Computed values

BEEF-vdW on rev-vdW-DF2 geometries predicts that an ordered monolayer of the carboxylic acid C9H18O2 (R-COOH → RCOO* + ½ H2, R = octyl) on bare (111)-oriented silver surface (molecules packed at 5.56 per nm², 2 to a cell) (remark: not checked against measurements) has a SAM formation energy per molecule vs the unfunctionalized surface and gas-phase precursor (negative if exothermic) of -0.40 eV and a Φ_bare of 4.65 eV.
r2SCAN+rVV10 gives the reaction Si2H6(g) → Si2H5* + H* (dissociative adsorption) at the two atoms of one dimer (bare Si and bare Si) on clean Si(001)-(2×1) with a single substitutional Ge in the top layer, at the nearest equivalent site not directly bonded to the reaction site (2.36 nm² surface cell) a zero-point vibrational energy (ZPVE) correction to the barrier height, measured from the adsorbed state of -0.02 eV, a ZPE correction to the transition state energy, referenced to the separated reactants of 0.00 eV, a ZPE shift of the initial-state adsorption energy (before reaction) of 0.02 eV and a zero-point correction to ΔE_rxn, from the separated reactants to the product of 0.04 eV.
rev-vdW-DF2 predicts that O2-substituted 1T-PtS2 single layer, O2 on the S sublattice, free-standing (remark: such values missed their lab check) has a trap level Et − Ev (+1/0) of -0.30 eV, a trap depth Ec − Et (+1/0) of 2.06 eV, an ε(+1/0) − E_vac of -6.86 eV, a trap level Et − Ev (0/-1) of 2.08 eV, a trap depth Ec − Et (0/-1) of -0.32 eV and an ε(0/-1) − E_vac of -4.48 eV.
r2SCAN + SOC predicts that TiIrGe [Pnma] (r2SCAN-optimized geometry with lattice parameters b < a < c) has a ρλ along the a axis at constant λ of 24.7 ×10⁻¹⁶ Ω m², a resistivity–mean free path product for transport along b, constant-λ approximation of 20.3 ×10⁻¹⁶ Ω m², a c-axis ρ₀λ figure of merit in the constant-mean-free-path approximation of 13.5 ×10⁻¹⁶ Ω m² and a resistivity-mean free path product ρλ in the constant-λ approximation (from the orientationally averaged conductivity) of 18.3 ×10⁻¹⁶ Ω m².
PBE0-D3(BJ)/SMD//B3LYP-D4 gives Si-O bond cleavage in Si(OH)3-OH by H2PO4⁻ in aqueous solution (3 additional explicit H₂O, etchant at 1 mol L⁻¹, associative reaction path) (remark: this method missed its lab check) an effective activation Gibbs energy at 25 °C (maximum rise above the lowest preceding minimum, reactants included) of 55.8 kJ mol⁻¹ and a lg(k/s⁻¹) per bond from Eyring theory at 25 °C and c(etchant) = 1 mol/L of 3.0.
r2SCAN with semicore states gives an O atom (bonded to 1 In and 2 Ga at 1.85 to 2.12 Å) in InGaZnO4 in a low-density amorphous state at 5.53 g/cm³ (melt-quench model no. 7, without defects) (remark: such values missed their lab check; a learned potential made the glass) a ¹⁷O quadrupole coupling constant (C_Q) of 5.62 MHz.
rev-vdW-DF2//r2SCAN+rVV10 predicts that the reaction Si-H* + HfCl4 → Si-HfCl3* + HCl (ligand exchange on a hydrogen-ended surface) on Si(110), with one H on each top Si atom (1.25 nm² surface cell) (remark: not checked against measurements) has an E_ads of the unreacted molecule (negative = bound) of -0.35 eV, an energy of the separated products relative to the separated reactants of 1.54 eV, a reaction energy ΔE, separated reactants → adsorbed products (before desorption) of 1.35 eV and a ΔE_des of the gaseous product of 0.19 eV.
HSE06 on r2SCAN geometries gives an In atom (with a share of the trapped electrons; neighbours O at 2.11, 2.13, 2.31 and 2.50 Å; nearest metal In at 2.92 Å; 2.64 Å from the defect) at interstitial H (charge -1; as a hydroxyl; nearest metals In at 2.5 Å, In at 2.6 Å, In at 2.6 Å, Ga at 2.9 Å and In at 3.0 Å) in amorphous In-Ga-Zn oxide (In:Ga:Zn = 1:2:1) (remark: such values missed their lab check, which had only other elements; a learned potential made the glass; it may ionize in a larger cell; metals trap two of the electrons, and in HSE06 such forms are almost never as stable as charge +1; includes a lasting rearrangement of the glass) a ¹¹⁵In quadrupolar coupling constant C_Q of 221 MHz and a quadrupolar asymmetry parameter ηQ of 0.50.
harmonic transition-state theory on rev-vdW-DF2 gives Ta(NH2)Cl3* → TaCl3* + NH2* on the N-terminated ε-TaN(10-11) surface (remark: this method missed its lab check on barriers) a log10(kf/s⁻¹) at 200 °C of 7.9, a log10(kf/s⁻¹) at 300 °C of 8.8, a log10(kf/s⁻¹) at 400 °C of 9.5 and a log₁₀(k_−1/s⁻¹), reverse step, per site with θ = 1 for each reacting adsorbate, T = 300 °C of 4.8.
PBEsol predicts that Mn at the Σ5 (001) twist grain boundary in fcc Ir (one solute atom per 0.74 nm²) (remark: the same calculation in r2SCAN missed its lab check) has a solute binding energy at the most stable site relative to a substitutional site in bulk Ir, negative if bound of 0.06 eV.
scalar-relativistic r2SCAN predicts that an isolated pair of neutral O and Ag atoms (lowest electronic state found, positive if the Ag end is positive) has a dipole moment with the atoms 0.2 Å apart of -0.19 D, a dipole moment with the atoms 0.25 Å apart of 2.64 D, a dipole moment with the atoms 0.3 Å apart of 2.49 D, a dipole moment with the atoms 0.35 Å apart of 2.25 D, a dipole moment with the atoms 0.4 Å apart of 1.75 D and a dipole moment with the atoms 0.45 Å apart of -2.39 D.
PBE0-D3(BJ) predicts that gaseous [ZnCl(NH2)]2 has a dipole moment μ of 0.06 D, an ε_HOMO of -7.93 eV, a theoretical ε_LUMO − ε_HOMO of 6.48 eV, a zero-point vibrational energy of 147.3 kJ mol⁻¹, a standard entropy S° at 298 K of 405 J/(mol K) and a harmonic frequency of the mode with the highest IR intensity of 802 cm^-1.
B2GP-PLYP-D3(BJ)//ωB97X-D3(BJ) gives electron-impact dissociative attachment of CFBrI2 gas forming CFBrI and I⁻ (remark: not checked against measurements) a thermodynamic energy threshold E_thr at 0 K of -1.08 eV.
optB88-vdW//rev-vdW-DF2 predicts that MoO(NH2)* → MoO* + NH2* on the Mo/N-terminated β-Mo2N(001) surface (remark: the same calculation in rev-vdW-DF2 missed its lab check) has a forward barrier Ea,fwd, referenced to the adsorbed reactant of 1.29 eV.
r2SCAN ΔSCF on r2SCAN+rVV10 geometries predicts that a Si atom (bonded to 4 O) of intact adsorbed Si(OEt)4 on bare α-Al2O3(0001) (coverage 0.73 per nm²) (remark: not checked against measurements) has a core-level Si 2p3/2 binding-energy shift (relative to Si bonded to 4 O in gaseous Si(OEt)4) of 0.86 eV, an initial-state part of the Si 2p3/2 shift (relative to Si bonded to 4 O in gaseous Si(OEt)4) of 1.60 eV and a final-state (screening) part of the Si 2p3/2 shift (relative to Si bonded to 4 O in gaseous Si(OEt)4) of -0.74 eV.
B3LYP-D4/C-PCM gives the aqueous cleavage of the Si-O bond of SiF3-OH by OH⁻ (3 additional explicit H₂O, etchant at 1 mol L⁻¹, associative reaction path) (remark: this method missed its lab check) a Gibbs free energy rise ΔG (25 °C, between the two barrier-defining points of ωB97M-V) of 69.6 kJ mol⁻¹.
transition-state theory with Eckart tunneling on ωB97M-V//ωB97X-D3(BJ) gives gas-phase ligand exchange between NbCl5 and AlH3 to form NbHCl4 and AlH2Cl (remark: not checked against measurements; in ωB97M-V at 300 °C it's limited by collisions, so only an upper bound; overstated, as the saddle lies below the reactants) a log₁₀ of the rate coefficient in cm³ molecule⁻¹ s⁻¹ at 100 °C in the high-pressure limit of -9.4, a log₁₀ of the rate coefficient in cm³ molecule⁻¹ s⁻¹ at 200 °C in the high-pressure limit of -9.3, a log₁₀ of the rate coefficient in cm³ molecule⁻¹ s⁻¹ at 300 °C in the high-pressure limit of -9.3 and a log₁₀ of the rate coefficient in cm³ molecule⁻¹ s⁻¹ at 400 °C in the high-pressure limit of -9.2.
CCSD(T)//ωB97X-D3(BJ) gives gaseous BH(CO) (name: carbonylhydridoboron) (remark: not checked against measurements) a VIE of 9.33 eV, an adiabatic ionization energy of 9.13 eV, a vertical electron affinity of 1.04 eV, an electron affinity (adiabatic) of 1.18 eV and a first VDE of the corresponding monoanion of 1.24 eV.
LAK on r2SCAN geometries gives an O atom (bonded to 2 In and 2 Zn; 3.37 Å from the defect) at an O vacancy (charge 0; the missing O was bonded to 1 In and 3 Zn; nearest metals Zn at 1.5 Å, Zn at 1.7 Å, In at 1.9 Å, Zn at 2.5 Å and Zn at 3.6 Å) in amorphous oxide with a metal composition of In:Ga:Zn = 1:1:4 (remark: such values missed their lab check; a learned potential made the glass) a ¹⁷O quadrupole coupling constant (C_Q) of 1.68 MHz.
HISS predicts that Li replacing Ga in monoclinic Ga2O3 (6-fold O-coordinated Ga site, mean distance 2.00 Å, total magnetic moment 1 μB for q = -1 and 0 μB for q = -2, metastable configuration for q = -1) (remark: the host also self-traps holes; such values missed their lab check) has a full width at half maximum of the emission band at 0 K for hole capture at charge -2 of 0.54 eV.
r2SCAN ΔSCF predicts that an O atom (bonded to 4 Zr at 2.20 to 2.23 Å; 4.4 Å into the monoclinic ZrO2(010) from the electrode's outer plane) in a stack of monoclinic ZrO2(010) between TiN(001) electrodes with 5.5 more O per nm² (remark: atoms' shifts narrowly missed their lab check; one small model of the interface; the shift's zero is unsure by a few tenths of an eV) has an O 1s CLS vs. mean BE in m-ZrO2(010) at 3–5.5 Å from the metal of 0.06 eV.
ωB97M-V//ωB97X-D3(BJ) predicts that the gas-phase dissociative ionization e⁻ + HfCl3(OPh) → HfCl3⁺ + OPh + 2 e⁻ (remark: not checked against measurements) has a thermodynamic energy threshold E_thr at 0 K of 12.37 eV.
RPBE-D3//r2SCAN+rVV10 predicts that atomic F adsorbed on InP(100)-(2×2), ending in P dimers with one H each (adsorbate density 0.72 nm^-2) (remark: not checked against measurements; a bond of the surface opens) has an adsorption energy (negative if bound) of -3.26 eV and an adsorption energy referenced to half a gas-phase F2 molecule of -2.28 eV.
a collision-limit estimate on CCSD(T)//PBE0-D3(BJ) gives the gas-phase reaction SiF4(NH2Me) → SiF4 + MeNH2 (remark: not checked against measurements; at the collision or kT/h limit) a log10 of the upper-bound first-order rate constant (s⁻¹) in the high-pressure limit at 200 °C of 13.0 and a log10 of the upper-bound first-order rate constant (s⁻¹) in the high-pressure limit at 300 °C of 13.1.